Formula & Symmetry & Functional & Remark & Magnetic moment [μB per atom] \\
\hline
Al₂Pt₅Y & I4/mmm, No. 139 & r²SCAN & - & 0.00 \\
HgTi3N2 & P63/mmc & r²SCAN & - & 0.00 \\
Gd4Ga2O9 & P21/c & r²SCAN & the magnetic order is undecided & 0.00 \\
TiFePt2 & P4/mmm & r²SCAN & - & 0.49 \\
Th₄PS₃ & Pm-3m, No. 221 & r²SCAN & - & 0.00 \\
Bi₂RhCa & P4/nmm, No. 129 & r²SCAN & the magnetic order is undecided & 0.10 \\
Sn₂InZnSr₂ & P6₃/mmc, No. 194 & r²SCAN & - & 0.00 \\
Mg3(BO3)2 & Pnnm & r²SCAN & - & 0.00 \\
SrRbCl₃ & R-3, No. 148 & r²SCAN & - & 0.00 \\
Zn₃Th & P6₃/mmc, No. 194 & r²SCAN & - & 0.00 \\
rhombohedral As₂Te₃ & - & vdW-DF-cx & - & 0.00 \\
CuHg2GaS4 & I-42m & HSE & - & 0.00 \\
ZrBa₆S₈ & Fm-3m, No. 225 & r2SCAN+rVV10 & - & 0.00 \\
VPtO₄ & Cmmm, No. 65 & r2SCAN+U & - & 0.00 \\
Al₂CO & R-3m, No. 166 & r²SCAN & - & 0.00 \\
zinc-blende BePo & - & r2SCAN+rVV10 & - & 0.00 \\
C15 Mo₂Zr & - & r²SCAN & - & 0.00 \\
Co₉LaSi₄ & I4/mcm, No. 140 & r²SCAN & - & 0.72 \\
inverse spinel Ga₂FeO₄ & Imma, No. 74 & r2SCAN+U & - & 0.00 \\
B4COCl6 & Pnma & rev-vdW-DF2 & - & 0.00 \\
Al₂Ir₃Ti₃ & P4/mmm, No. 123 & r²SCAN & - & 0.00 \\
LiZnPO4·H2O & Pna21 & r2SCAN+rVV10 & - & 0.00 \\
AlSiCN & Pmc2₁, No. 26 & r²SCAN & - & 0.00 \\
Nb₂CuCS₂ & P3m1, No. 156 & r²SCAN & - & 0.00 \\